Simulation summary

formula  system  functional  remark  result
thermal rhodium ALD on Rh(211) with CpRh(η4-butadiene) pulsed first and N2H4 second  doses: 10 Pa for 2 s then 100 Pa for 10 s, with 5 s purges  a mean-field microkinetic model on optB88-vdW//rev-vdW-DF2 (worse than guessing on published processes)  this model missed its lab check; every site acts as a step edge in the model; the precursor already loosens a ligand as it lands; the model has no sink for the precursor's carbon, so any that stays limits growth; no growth of Rh, with solid C favoured; that may be false, as this functional puts deposition too far uphill  net Rh atom uptake per ALD cycle at 100 °C 0.00 atoms/nm²
reaction 3/2 RhSi(s) + Rh(CH2CHCH2)3(g) → 1/2 Rh5Si3(s) + 21/4 C(s) + 15/4 CH4(g)  -  optB88-vdW//rev-vdW-DF2  this method missed its lab check, putting depositions too far uphill  ΔEel for the reaction -5.79 eV; ΔG_rxn (200 °C, each gas at 1 bar) -7.53 eV; ΔG_rxn (300 °C, each gas at 1 bar) -7.86 eV; ΔG_rxn (400 °C, each gas at 1 bar) -8.18 eV
surface decomposition of SiH4* to SiH3* + H* on the Si termination of NiSi2(111)  -  harmonic transition-state theory on rev-vdW-DF2  this method missed its lab check on barriers  base-10 logarithm of the forward reaction rate constant in s⁻¹ at 200 °C 3.7; base-10 logarithm of the forward reaction rate constant in s⁻¹ at 300 °C 5.1; base-10 logarithm of the forward reaction rate constant in s⁻¹ at 400 °C 6.1; log10 of the reverse rate constant in s⁻¹ at 300 °C, per site at unit coverages -0.1; log10 of the probability of reaction per surface impingement from the gas at 300 °C -7.0
reaction of Si(OH)(NH2)3 with H3PO4 in aqueous solution to form NH3 and Si(OH)(NH2)2(OP(O)(OH)2)  undissociated solutes at 1 mol L⁻¹ in pure water, no explicit solvent molecules  DLPNO-CCSD(T)/CBS//B3LYP-D4 plus ωB97M-V/SMD solvation  checked against only a few measurements  ΔG of reaction (25 °C) -74.4 kJ/mol